Calculated properties

Q: What does HSE06-D3(BJ)//r²SCAN+rVV10 give for the reaction Si4H10(g) → Si2H5* + Si2H5* (dissociative adsorption) at the two atoms of one dimer (bare Si and bare Si) on chlorine-passivated (2×1) reconstruction of the silicon (001) surface, outside the reaction site (in-plane supercell area 2.36 nm²) (remark: r2SCAN+rVV10 missed its lab check on barriers; a lower path may exist)?
A: The activation barrier from the adsorbed state is 0.77 eV, the transition-state energy relative to the separated reactants is -0.39 eV, the reverse activation energy is 2.59 eV and the overall energy barrier (largest rise from any state to a later one) is 0.77 eV.

Task: estimate the ωB97M-V//r²SCAN+rVV10 result for the reaction Si3H8 → SiH(SiH3)2* + H* (opening one of the surface's Si-O bonds) on amorphous SiO₂ after drying, with exposed, strained Si and a free OH coverage of 1.4 per nm² (in-plane cell area 1.45 nm²) (remark: r2SCAN+rVV10 missed its lab check on barriers; one patch of a glass that a learned potential made; the slab has a lower form).
Answer: E_a from the adsorbed state 0.55 eV and transition-state energy relative to the separated reactants -0.12 eV